Calculated properties

compound & symmetry & case & method & remark & ideal shear strength (first maximum of the true stress) [GPa] & engineering shear strain at peak shear stress [%] & ideal shear strength change (τ_alloy − τ_host)/τ_host [%] \\
\hline
aluminium nitride & P6_3mc, No. 186 & ordered alloy with sulfur at a site fraction x = 1/8 on the nitrogen sublattice, wurtzite, charge-neutral Al8N7S supercell, space group P3m1, (10-10)[-12-10] shear, other stress components relaxed & DFT (PBEsol) & not checked against measurements; earlier instabilities weren't tested & 14.6 & 21 & -12.9 \\